DFT results

Crystal	System	Method	Result
neutral Ar atom interacting with a neutral Mn atom in vacuum	lowest electronic state found	scalar-relativistic r2SCAN	highest occupied orbital energy (1.1 Å apart) -4.59 eV; highest occupied orbital energy (1.2 Å apart) -3.74 eV; highest occupied orbital energy (1.3 Å apart) -3.17 eV; highest occupied orbital energy (1.4 Å apart) -2.77 eV; highest occupied orbital energy (1.5 Å apart) -2.49 eV; highest occupied orbital energy (1.6 Å apart) -3.49 eV
neutral P atom interacting with a neutral Tc atom in vacuum	lowest electronic state found	scalar-relativistic r2SCAN	highest occupied orbital energy (0.5 Å apart) -4.15 eV; highest occupied orbital energy (0.6 Å apart) -4.28 eV; highest occupied orbital energy (0.7 Å apart) -4.55 eV; highest occupied orbital energy (0.8 Å apart) -4.34 eV; highest occupied orbital energy (0.9 Å apart) -4.03 eV; highest occupied orbital energy (1 Å apart) -3.88 eV
V + V system (two neutral atoms in free space)	lowest electronic state found	scalar-relativistic r2SCAN	highest occupied orbital energy (0.5 Å apart) -3.24 eV; highest occupied orbital energy (0.6 Å apart) -3.93 eV; highest occupied orbital energy (0.7 Å apart) -3.59 eV; highest occupied orbital energy (0.8 Å apart) -3.39 eV; highest occupied orbital energy (0.9 Å apart) -4.82 eV; highest occupied orbital energy (1 Å apart) -3.44 eV
neutral C atom interacting with a neutral Au atom in vacuum	lowest electronic state found	scalar-relativistic r2SCAN	highest occupied orbital energy (0.5 Å apart) -4.11 eV; highest occupied orbital energy (0.6 Å apart) -4.68 eV; highest occupied orbital energy (0.7 Å apart) -4.00 eV; highest occupied orbital energy (0.8 Å apart) -3.86 eV; highest occupied orbital energy (0.9 Å apart) -3.86 eV; highest occupied orbital energy (1 Å apart) -3.95 eV
an isolated pair of neutral As and Rh atoms	lowest electronic state found	scalar-relativistic r2SCAN	highest occupied orbital energy (1.3 Å apart) -4.21 eV; highest occupied orbital energy (1.4 Å apart) -4.39 eV; highest occupied orbital energy (1.5 Å apart) -4.50 eV; highest occupied orbital energy (1.6 Å apart) -4.58 eV; highest occupied orbital energy (1.8 Å apart) -4.64 eV; highest occupied orbital energy (2 Å apart) -4.68 eV
neutral Ti atom interacting with a neutral Tc atom in vacuum	lowest electronic state found	scalar-relativistic r2SCAN	highest occupied orbital energy (0.25 Å apart) -5.88 eV; highest occupied orbital energy (0.3 Å apart) -5.74 eV; highest occupied orbital energy (0.35 Å apart) -4.64 eV; highest occupied orbital energy (0.4 Å apart) -5.82 eV; highest occupied orbital energy (0.45 Å apart) -4.50 eV; highest occupied orbital energy (0.5 Å apart) -2.18 eV
neutral Sr atom interacting with a neutral Ag atom in vacuum	lowest electronic state found	scalar-relativistic r2SCAN	highest occupied orbital energy (0.3 Å apart) -4.15 eV; highest occupied orbital energy (0.35 Å apart) -3.01 eV; highest occupied orbital energy (0.4 Å apart) -2.89 eV; highest occupied orbital energy (0.45 Å apart) -3.15 eV; highest occupied orbital energy (0.5 Å apart) -3.72 eV; highest occupied orbital energy (0.6 Å apart) -3.21 eV
neutral He atom interacting with a neutral Tl atom in vacuum	lowest electronic state found	scalar-relativistic r2SCAN	highest occupied orbital energy (0.8 Å apart) -4.27 eV; highest occupied orbital energy (0.9 Å apart) -3.99 eV; highest occupied orbital energy (1 Å apart) -3.73 eV; highest occupied orbital energy (1.1 Å apart) -3.53 eV; highest occupied orbital energy (1.2 Å apart) -3.37 eV; highest occupied orbital energy (1.3 Å apart) -3.24 eV